Formula & Symmetry & System & Functional & Remark & Result \\
\hline
antiparallel bilayer of GaS on H-MoTe2 sliding from AbA BaaB to AbA CbbC stacking & - & stacking listed bottom to top, anions in uppercase, layers strained to a common in-plane lattice constant & optB86b-vdW & not checked against measurements; sensitive to the choice of valence shells & interlayer binding energy (in AbA BaaB stacking) 21.41 meV/Å²; sliding barrier (out of AbA BaaB stacking) 20.55 meV per unit cell; sliding barrier per area (out of AbA BaaB stacking) 1.878 meV/Å²; sliding barrier (out of AbA CbbC stacking) 8.18 meV per unit cell; peak interlayer shear stress (out of AbA BaaB stacking) 398 MPa \\
surface-hydroxylated alpha-Al$_{2}$O$_{3}$(0001) with bridged OH groups at an areal density of 15.3 nm⁻² & - & ordered monolayer of the silanetriol C2H8O3Si (O-H* + R-Si(OH)3 → O-Si(OH)2R* + H2O, R = ethyl) & r2SCAN+rVV10 on rev-vdW-DF2 geometries & this kind of calculation missed its lab check; the silanes aren't cross-linked & grafting density that minimizes the energy per molecule (candidates 3.41 and 5.11) 3.41 molecules/nm² \\
NH$_{2}$ adsorption on Ge(100)-2×1 with a single Cl on each atom of every dimer & - & coverage 0.78 per nm², reacted: its N on 2 Ge, inserted into a surface bond, and in the surface 1 Ge-Ge bond opened & rev-vdW-DF2//r2SCAN+rVV10 & not checked against measurements; electrons probably enter the slab's conduction band, so it's sensitive to the cell and method; other products may be lower & reaction energy for chemisorption from the gas, with reaction at the surface (negative = exothermic) -2.24 eV \\
monatomic Cl adsorbed on the (100) face of silicon (2×1 reconstruction, one OH and one H per surface dimer, every OH along the same edge of the dimer row) & - & areal density of adsorbates: 0.85 nm⁻² & r2SCAN+rVV10 & a bond of the surface opens & surface preparation energy (distortion to the adsorption geometry) 2.37 eV; interaction energy of the deformed adsorbate and surface -4.58 eV; nonlocal dispersion component of E$_{ads}$ -0.15 eV; ΔZPE of adsorption 0.03 eV; highest harmonic wavenumber of the adsorbate 494 cm-1 \\
(001)-oriented ferroelectric PbTiO$_{3}$ film (P4mm) sandwiched between short-circuited ruthenium-terminated RuAl(001) electrodes & - & 17 cation planes thick, ending in PbO, CsCl-type RuAl strained to fit the film, abrupt single-domain model, at the interface that the polarization points away from & r2SCAN+rVV10 & not checked against measurements; the electrode is strained by up to 8.0% & vertical distance between the outermost film cations and the electrode's surface plane 2.54 angstrom; out-of-plane buckling of the electrode's atomic layer adjacent to the film 0.38 angstrom; net Bader charge on the half of the electrode adjacent to the interface 2.19 e/nm²; mean O Bader charge (outermost O sites of the film) -1.07 e; maximum O–cation rumpling at the film's termination (positive for O outward) 0.49 angstrom \\
aqueous reaction in which a water molecule, assisted by H$_{3}$PO$_{4}$, cleaves the Si-F bond of Si(OH)$_{3}$-F & - & plus 3 explicit H2O, etchant conc. 1 M, proceeding associatively & r2SCAN-D4/SMD//B3LYP-D4 & this method missed its lab check & ΔG‡(25 °C, largest rise from reactants or any earlier minimum) 65.6 kJ mol⁻¹; log10 of the reaction rate per bond in 1/s from the Eyring equation at 25 °C with 1 M etchant 1.3 \\
reaction RhCp(CO)2* + H* → Rh(CO)2* + CpH* on Al/Rh-terminated RhAl(110) & - & - & rev-vdW-DF2 & the saddle has no imaginary mode on a rigid slab; the saddle is only one stage's, and another may be higher; the barrier may be too low, as DFT didn't follow the whole path; DFT didn't follow the whole path & Rh-C bond length in the transition state (breaking bond) 3.48 angstrom; transition-state C–H distance for the bond being formed 1.13 angstrom; q$_{Bader}$(ads) at the TS -1.07 e; ZPE correction to the forward barrier 0.08 eV \\
Cu & Fm-3m & C trapped at a vacancy, C next to 5 Cu, including the vacancy's formation, C taken from CH4 with release of H2 & PBEsol on rescaled r2SCAN geometries & not checked against measurements & solution energy without ZPE correction 5.00 eV; dissolution energy with r2SCAN zero-point correction 4.44 eV \\